Computed values

With rev-vdW-DF2 on r²SCAN+rVV10 geometries, we obtain for h-BN monolayer (free-standing) with a four-atom hole from one N and its three neighbours, 6 rim atoms each holding one H, plus one Si atom (remark: r2SCAN+rVV10 missed the one such barrier measured; partly strain, at r2SCAN+rVV10's lattice constant) a TS energy for crossing the sheet (free-atom reference) of 0.15 eV and an energy relative to an adatom on the pristine sheet, at the transition state for passing through of 0.92 eV. Calculations on one hydrogen atom on free-standing monolayer hexagonal BN with a Stone–Wales defect (the two faces of the relaxed defect are inequivalent, one labelled upper) with rev-vdW-DF2 on r²SCAN+rVV10 geometries (remark: r2SCAN+rVV10 missed the one such barrier measured; the atom heals the defect; partly strain, at r2SCAN+rVV10's lattice constant) yield a TS energy for crossing the sheet (free-atom reference) of 0.31 eV, a saddle-point energy for passage through the sheet, referenced to ½ H2 of 2.73 eV and an energy relative to an adatom on the pristine sheet, at the transition state for passing through of 0.38 eV. Calculations on one W atom on free-standing monolayer 1H-MoS2 with Nb in place of one Mo with HSE06+rVV10 on r²SCAN+rVV10 geometries (remark: the same calculation in r2SCAN+rVV10 missed its lab check; the path crosses beside the opening) yield an ETS − E_free atom for penetration through the sheet of -2.00 eV and a transition-state energy for passing through the sheet, relative to an adatom on the pristine sheet of -0.16 eV. Calculations on S/1H-WSe2 (one S atom, pristine free-standing monolayer) with rev-vdW-DF2 on r²SCAN+rVV10 geometries (remark: r2SCAN+rVV10 missed the one such barrier measured; bonds of the sheet break open; the guest pulls one of the sheet's atoms from its place; partly strain, at r2SCAN+rVV10's lattice constant) yield a TS energy for crossing the sheet (free-atom reference) of 1.99 eV. With HSE06-D3(BJ) on r²SCAN+rVV10 geometries, we obtain for B/1H-WSe2 (one B atom, pristine free-standing monolayer) (remark: r2SCAN+rVV10 missed the one such barrier measured; bonds of the sheet break open; the top is no saddle, but the path's highest minimum; partly strain, at r2SCAN+rVV10's lattice constant) a TS energy for crossing the sheet (free-atom reference) of -2.08 eV. Calculations on Sc single atom + V_Se(top) in free-standing GaSe monolayer with HSE06+rVV10 on r²SCAN+rVV10 geometries (remark: the same calculation in r2SCAN+rVV10 missed its lab check; may not be converged) yield an ETS − E_free atom for penetration through the sheet of -2.76 eV and a transition-state energy for passing through the sheet, relative to an adatom on the pristine sheet of -0.57 eV. Calculations on a single Se atom on free-standing graphene with a divacancy whose 4 edge carbons are substituted by O with HSE06-D3(BJ) on r²SCAN+rVV10 geometries (remark: r2SCAN+rVV10 missed the one such barrier measured; bonds of the sheet break open; partly strain, at r2SCAN+rVV10's lattice constant) yield a TS energy for crossing the sheet (free-atom reference) of 1.04 eV. With HSE06-D3(BJ) on r²SCAN+rVV10 geometries, we obtain for one Se atom on free-standing monolayer h-BN with a four-atom hole (one N and its three neighbours) whose 6 rim atoms each carry one H (remark: r2SCAN+rVV10 missed the one such barrier measured; partly strain, at r2SCAN+rVV10's lattice constant) a TS energy for crossing the sheet (free-atom reference) of 0.95 eV and an energy relative to an adatom on the pristine sheet, at the transition state for passing through of 1.43 eV. Calculations on one Pb atom on a free-standing octahedral (1T) HfSe2 monolayer missing one Se atom from its upper face with HSE06+rVV10 on r²SCAN+rVV10 geometries (remark: the same calculation in r2SCAN+rVV10 missed its lab check; may not be converged) yield an ETS − E_free atom for penetration through the sheet of 0.77 eV and a transition-state energy for passing through the sheet, relative to an adatom on the pristine sheet of 2.67 eV. With RPBE-D3(0) on r²SCAN+rVV10 geometries, we obtain for one H atom on free-standing graphene bearing a 21.8° tilt boundary built from pentagons and heptagons (remark: r2SCAN+rVV10 missed the one such barrier measured; bonds of the sheet break open; partly strain, at r2SCAN+rVV10's lattice constant) a TS energy for crossing the sheet (free-atom reference) of 1.16 eV, a saddle-point energy for passage through the sheet, referenced to ½ H2 of 3.44 eV and an energy relative to an adatom on the pristine sheet, at the transition state for passing through of 1.99 eV. Calculations on one Br atom on free-standing pristine graphene with HSE06-D3(BJ) on r²SCAN+rVV10 geometries (remark: r2SCAN+rVV10 missed the one such barrier measured; bonds of the sheet break open; may not be converged; partly strain, at r2SCAN+rVV10's lattice constant) yield a TS energy for crossing the sheet (free-atom reference) of 14.83 eV and a saddle-point energy for passage through the sheet, referenced to ½ Br2 of 15.98 eV. With r²SCAN+rVV10, we obtain for one Si atom on substrate-free graphene with a hexagonal six-vacancy cluster and O_C substitutions at its 6 rim sites (remark: not checked against measurements; roughly relaxed, and needn't be a minimum or a saddle) an E − E_free atom with the atom fixed at the bottleneck of the widest channel of -0.04 eV. Calculations on one Hf atom on free-standing monolayer GaSe with one Se vacancy in the upper face with r²SCAN+rVV10 (remark: this method missed its lab check; the highest hop lies on one face, not in the crossing) yield an ETS − E_free atom for penetration through the sheet of -2.57 eV, a ΔETS for passing through the sheet (ref. bulk Hf) of 4.12 eV and a transition-state energy for passing through the sheet, relative to an adatom on the pristine sheet of -1.53 eV. With r²SCAN+rVV10, we obtain for single Hf atom on free-standing monolayer 1H-MoTe2 with one Te of the top layer substituted by O (remark: this method missed its lab check; the top is a crossing of two electronic states; the atom pulls one of the sheet's from its place) an ETS − E_free atom for penetration through the sheet of -2.01 eV, a ΔETS for passing through the sheet (ref. bulk Hf) of 4.68 eV and a transition-state energy for passing through the sheet, relative to an adatom on the pristine sheet of 0.14 eV. With HSE06+rVV10 on r²SCAN+rVV10 geometries, we obtain for isolated Re atom on substrate-free 1H-MoTe2 single layer with a through-thickness Te divacancy, one Te atom missing from each face at the same lateral site (remark: the same calculation in r2SCAN+rVV10 missed its lab check; the path didn't fully converge; may not be converged) an ETS − E_free atom for penetration through the sheet of -5.17 eV and a transition-state energy for passing through the sheet, relative to an adatom on the pristine sheet of -3.91 eV. With rev-vdW-DF2 on r²SCAN+rVV10 geometries, we obtain for one F atom on free-standing graphene with a four-atom hole (one C and its three neighbours) whose 6 rim atoms each carry one H (remark: r2SCAN+rVV10 missed the one such barrier measured; partly strain, at r2SCAN+rVV10's lattice constant) a TS energy for crossing the sheet (free-atom reference) of -2.62 eV, a saddle-point energy for passage through the sheet, referenced to ½ F2 of -1.44 eV and an energy relative to an adatom on the pristine sheet, at the transition state for passing through of -0.73 eV. Calculations on lone scandium atom on a free-standing one-layer 1T-HfSe2 membrane with two Se vacancies, one in each face and as near each other as possible with HSE06+rVV10 on r²SCAN+rVV10 geometries (remark: the same calculation in r2SCAN+rVV10 missed its lab check; may not be converged; the empty opening is metastable) yield an ETS − E_free atom for penetration through the sheet of -2.53 eV and a transition-state energy for passing through the sheet, relative to an adatom on the pristine sheet of 1.03 eV. Calculations on one O atom on free-standing graphene with a six-atom hole (one ring) whose 6 rim atoms are replaced by O with rev-vdW-DF2 on r²SCAN+rVV10 geometries (remark: r2SCAN+rVV10 missed the one such barrier measured; the top is that of leaving the landing site, not of the opening itself; changing places with one of the sheet's atoms may be far easier; partly strain, at r2SCAN+rVV10's lattice constant) yield a TS energy for crossing the sheet (free-atom reference) of -0.25 eV, a saddle-point energy for passage through the sheet, referenced to ½ O2 of 2.81 eV and an energy relative to an adatom on the pristine sheet, at the transition state for passing through of 1.92 eV. With r²SCAN+rVV10, we obtain for one Sc atom on free-standing pristine monolayer InSe (remark: this method missed its lab check) an ETS − E_free atom for penetration through the sheet of -2.18 eV and a ΔETS for passing through the sheet (ref. bulk Sc) of 2.02 eV. Calculations on one Fe adatom on freestanding monolayer h-BN with a ring vacancy of six atoms whose 6 edge atoms each bear one H with RPBE on r²SCAN+rVV10 geometries (remark: the same calculation in r2SCAN+rVV10 missed its lab check) yield an ETS − E_free atom for penetration through the sheet of 0.25 eV and a transition-state energy for passing through the sheet, relative to an adatom on the pristine sheet of 0.11 eV.